DFT results

When La_{Ca} in AgLaCaTe3 (P21/m) is calculated with DD-RSH-CAM, the ε(+1/0) − Ev is 1.35 eV and the donor ionization energy (+1/0) is 0.03 eV.
We ran HSE06 on H_{i} in MoNdO4Br (P-1) (remark: 4f levels left out) and found that its ε(+1/0) − Ev is 1.78 eV and its donor ionization energy (+1/0) is 1.28 eV.
When Mg_{Ti}–H_{i} in anatase (titanium dioxide) is calculated with HSE06 (remark: the host may rearrange around Mg_Ti–H_i(+1)), the ε(+1/−1) − Ev is 1.01 eV and the Ec − ε(+1/−1) is 2.63 eV.
When H_{i} in chalcopyrite copper aluminum diselenide (I-42d) is calculated with HSE06, the ε(+1/−1) − Ev is 0.92 eV and the Ec − ε(+1/−1) is 1.36 eV.
When Ga_{Sc} in GaScSr2S5 (Cmc21) is calculated with r2SCAN with HSE06 band edges, the ε(+1/0) − Ev is 0.46 eV, the donor ionization energy (+1/0) is 2.47 eV, the acceptor ionization energy (0/−1) is 2.56 eV, the Ec − ε(0/−1) is 0.37 eV, the ε(−1/−2) − Ev is 2.80 eV and the Ec − ε(−1/−2) is 0.13 eV.
We ran HSE06 on F_{Se} in Ga2Mg2SeS4 (P-3m1) and found that its ε(+1/0) − Ev is 1.31 eV and its donor ionization energy (+1/0) is 0.03 eV.
We ran r2SCAN with HSE06 band edges on Zn vacancy in LaZnSbO (P4/nmm) and found that its acceptor ionization energy (0/−1) is 0.01 eV, its Ec − ε(0/−1) is 0.57 eV, its ε(−1/−2) − Ev is 0.05 eV and its Ec − ε(−1/−2) is 0.53 eV.
When N on O's site in LaYZn2As2O2 (P4mm) is calculated with DD-RSH-CAM, the acceptor ionization energy (0/−1) is 0.01 eV and the Ec − ε(0/−1) is 1.77 eV.
We ran HSE06 on Si_{i} in orthorhombic barium orthosilicate (Pnma) and found that its acceptor ionization energy (0/−1) is 4.37 eV, its Ec − ε(0/−1) is 2.05 eV, its ε(−1/−2) − Ev is 4.67 eV and its Ec − ε(−1/−2) is 1.75 eV.
When Sr_{Sn} in SnSr2S4 (Ama2) is calculated with r2SCAN+rVV10 with HSE06 band edges, the ε(+3/+2) − Ev is 0.47 eV, the Ec − ε(+3/+2) is 3.14 eV, the ε(+2/0) − Ev is 1.18 eV, the Ec − ε(+2/0) is 2.43 eV, the ε(0/−2) − Ev is 1.56 eV and the Ec − ε(0/−2) is 2.04 eV.
When V_{Se} in Zn4Se3S (P-43m) is calculated with HSE06 (remark: further charges may be stable), the ε(+2/0) − Ev is 1.47 eV, the Ec − ε(+2/0) is 1.12 eV, the ε(0/−2) − Ev is 2.44 eV and the Ec − ε(0/−2) is 0.15 eV.
We ran HSE06 on Y_{Zr}–H_{i} in zircon-type ZrSiO4 and found that its ε(0/−2) − Ev is 5.07 eV and its Ec − ε(0/−2) is 1.38 eV.